DFT results

Compound  Symmetry  Functional  Result  experimental value
Cr₃BeSiB₄  No. 44  DFT (r2SCAN)  D_calc 5.19 g/cc; energy above the lowest-energy combination of other phases 14 meV/atom; cohesive energy 5.17 eV per atom; density of states at the Fermi level 0.28 per eV per atom  -
Na2Al4O7  P-1  DFT (PBEsol)  D_calc 3.30 g/cc; energy above the lowest-energy combination of other phases 34 meV/atom  -
V₂CoB₃  No. 63  DFT (r2SCAN)  D_calc 6.20 g/cc; energy above the lowest-energy combination of other phases 110 meV/atom; cohesive energy 6.05 eV per atom; density of states at the Fermi level 0.55 per eV per atom  -
HgTe₄  No. 152  r2SCAN+rVV10  D_calc 7.23 g/cc; energy above the lowest-energy combination of other phases 8 meV/atom; cohesive energy 2.21 eV per atom  -
ScHfRuIr  No. 216  DFT (r2SCAN)  D_calc 12.82 g/cc; energy above the lowest-energy combination of other phases -1 meV/atom; cohesive energy 6.95 eV per atom; density of states at the Fermi level 0.20 per eV per atom  -
K₇Ba₅Cu₇O₁₂  No. 38  r2SCAN+U  D_calc 4.37 g/cc; energy above the lowest-energy combination of other phases 15 meV/atom  -
ordered Ge₀.₅Si₀.₅P  No. 160  DFT (r2SCAN)  D_calc 3.03 g/cc; energy above the lowest-energy combination of other phases 28 meV/atom; cohesive energy 3.92 eV per atom  -
TlCaF₃  No. 161  DFT (r2SCAN)  D_calc 5.73 g/cc; energy above the lowest-energy combination of other phases 35 meV/atom; cohesive energy 4.63 eV per atom  -
NaSmRhTaO₆  No. 11  DFT (r2SCAN)  D_calc 7.80 g/cc; energy above the lowest-energy combination of other phases 29 meV/atom  -
BaCaTaN₃  No. 15  DFT (r2SCAN)  D_calc 6.24 g/cc; energy above the lowest-energy combination of other phases 47 meV/atom; cohesive energy 5.76 eV per atom  -
stibiotantalite (TaSbO₄)  -  r2SCAN+rVV10  D_calc 7.63 g/cc; energy above the lowest-energy combination of other phases -40 meV/atom; cohesive energy 6.23 eV per atom  density 7.53 g/cm³ (stibiotantalite)
Fe3InO6  Ia-3  r2SCAN+U  D_calc 5.66 g/cc; energy above the lowest-energy combination of other phases 55 meV/atom  -
Na₄Ag₃Al₁₀Si₄  No. 139  DFT (r2SCAN)  D_calc 3.21 g/cc; energy above the lowest-energy combination of other phases 12 meV/atom; cohesive energy 3.30 eV per atom; density of states at the Fermi level 0.14 per eV per atom  -
Li₂AlNbO₄  No. 194  DFT (r2SCAN)  D_calc 4.63 g/cc; cohesive energy 5.82 eV per atom  -
Ba₂BiO₄  No. 139  DFT (r2SCAN)  D_calc 7.07 g/cc; energy above the lowest-energy combination of other phases 8 meV/atom; cohesive energy 4.74 eV per atom; density of states at the Fermi level 0.11 per eV per atom  -
aluminum(I) oxide (Al₂O)  No. 225  DFT (r2SCAN)  D_calc 2.55 g/cc; energy above the lowest-energy combination of other phases 2119 meV/atom; cohesive energy 3.06 eV per atom; density of states at the Fermi level 0.51 per eV per atom  -
Sc6Fe16Ga7Ge  Fm-3m  DFT (r2SCAN)  D_calc 6.44 g/cc; energy above the lowest-energy combination of other phases 109 meV/atom; cohesive energy 4.31 eV per atom; density of states at the Fermi level 0.51 per eV per atom  -
Y₂ScS₃  No. 194  DFT (r2SCAN)  D_calc 4.39 g/cc; energy above the lowest-energy combination of other phases 42 meV/atom; cohesive energy 5.70 eV per atom; density of states at the Fermi level 0.52 per eV per atom  -
RhO2  I4/m  r2SCAN+rVV10  D_calc 5.85 g/cc; energy above the lowest-energy combination of other phases 125 meV/atom; cohesive energy 4.72 eV per atom; density of states at the Fermi level 0.33 per eV per atom  RhO2 (tetragonal, P42/mnm): density 7.2 g/cm³ (298 K)
TmHS  No. 187  DFT (r2SCAN)  D_calc 7.82 g/cc; energy above the lowest-energy combination of other phases -82 meV/atom  -
Co₃AlO₆  No. 7  DFT (r2SCAN)  D_calc 5.89 g/cc; energy above the lowest-energy combination of other phases 11 meV/atom; cohesive energy 5.29 eV per atom  -
ScSe₅  No. 63  r2SCAN+rVV10  D_calc 4.73 g/cc; energy above the lowest-energy combination of other phases 128 meV/atom; cohesive energy 3.65 eV per atom; density of states at the Fermi level 0.22 per eV per atom  -
PbCuScS₃  No. 63  DFT (r2SCAN)  D_calc 5.71 g/cc; energy above the lowest-energy combination of other phases -1 meV/atom; cohesive energy 4.47 eV per atom  -
LiCdAl₃Sb₄  No. 111  r2SCAN+rVV10  D_calc 4.61 g/cc; energy above the lowest-energy combination of other phases 56 meV/atom; cohesive energy 3.07 eV per atom  -
Li₃Pb₂Lu₃Te₈  No. 166  r2SCAN+rVV10  D_calc 6.75 g/cc; energy above the lowest-energy combination of other phases 61 meV/atom; cohesive energy 3.96 eV per atom; density of states at the Fermi level 0.09 per eV per atom  -
Bi₂SnS₄  No. 62  SCAN  D_calc 6.08 g/cc  -
K₅MnZrTaO₅F₆  No. 129  r2SCAN+U+rVV10  D_calc 4.14 g/cc; energy above the lowest-energy combination of other phases 12 meV/atom  -
NaCaN  No. 62  DFT (r2SCAN)  D_calc 2.58 g/cc; energy above the lowest-energy combination of other phases 91 meV/atom; cohesive energy 3.13 eV per atom  -
Cu₂PdO₂  No. 10  r2SCAN+U  D_calc 5.22 g/cc  -
AgNi₂TeO₆  No. 1  r2SCAN+U  D_calc 6.59 g/cc; energy above the lowest-energy combination of other phases 44 meV/atom  -
InVO4  Cmcm  r2SCAN+rVV10  D_calc 4.77 g/cc; energy above the lowest-energy combination of other phases -55 meV/atom; cohesive energy 5.48 eV per atom  InVO4 (phase not stated): density 4.61 g/cm³ (crystalline phase)
NaLiMnTe₂  No. 156  r2SCAN+rVV10  D_calc 4.24 g/cc; energy above the lowest-energy combination of other phases -4 meV/atom; cohesive energy 3.18 eV per atom  -